Within r²SCAN+rVV10, CsBiMo<sub>2</sub>O<sub>8</sub> (cesium bismuth molybdate) (P-3) is found to have a total magnetic moment per atom of 0.00 μB/atom.

Within r²SCAN+U, Mo<sub>2</sub>BaO<sub>4</sub> (Cmcm) is found to have a total magnetic moment per atom of 0.00 μB/atom.

Within r²SCAN+rVV10, Ni<sub>3</sub>PbO<sub>6</sub> (Cmcm) is found to have a total magnetic moment per atom of 0.00 μB/atom.

Within r²SCAN+U, Ni2MnO4 (C2/m) is found to have a maximum local magnetic moment of 2.81 μ_B, a magnetization of 0.00 T and a min(E<sub>non</sub>-FM) − E<sub>FM</sub> of -18.3 meV per magnetic atom.

CoBC<sub>4</sub>N<sub>4</sub> (C2/c) was studied in r²SCAN, of the electrons alone, at long wavelengths, where its optical refractive index equals 3.010 and its birefringence Δn equals 2.330.

CoTcSrSi<sub>2</sub> (P4/nmm) was studied in r2SCAN, where its mean atomic volume equals 17.6 A^3/atom.

half-Heusler BiCuMg (F-43m) was studied in PBE, where its E<sub>f</sub> equals -0.13 eV/atom.

Within r2SCAN, LiBrF<sub>4</sub> (P-1) is found to have a total magnetic moment per atom of 0.00 μB/atom.

TlK<sub>3</sub>O<sub>3</sub> (P2<sub>1</sub>/c) was studied in r2SCAN, where its ρ equals 4.21 g/cm3, its energy relative to the most stable decomposition products equals 28 meV per atom and its cohesive energy E<sub>c</sub> equals 3.09 eV/atom.

NiFe<sub>7</sub>N<sub>2</sub> (P4mm) was studied in r2SCAN, where its mean atomic volume equals 10.7 A^3/atom.

TaNa<sub>4</sub>O<sub>4</sub>Cl (P-1) was studied in PBE, where its ρ equals 4.13 g/cm3 and its cohesive energy E<sub>c</sub> equals 4.79 eV/atom.

Li<sub>2</sub>SrGeO<sub>4</sub> (lithium strontium germanate) (I-42m) was studied in GW (G₀W₀@r²SCAN), where its calculated energy gap equals 7.17 eV.

When InP (cubic, F-43m) is measured, the bulk modulus is 71 GPa. Within r2SCAN, wurtzite indium phosphide is found to have a compression modulus of 68 GPa.

Within PBE, PbZnRh<sub>2</sub>Li<sub>4</sub> (I-42d) is found to have an E<sub>f</sub> of -0.30 eV/atom.

Lu2Co3Be14 (R-3m) was studied in r2SCAN, where its calculated energy gap equals 0.00 eV.

Within PBEsol+DMFT at 600 K with a fixed double counting, Fe7C3 (P63mc) is found to have a magnetic-ion contribution to the states at the poorer edge of the DMFT gap (0 if there is no gap or a wide band sets it) of 0.0 %.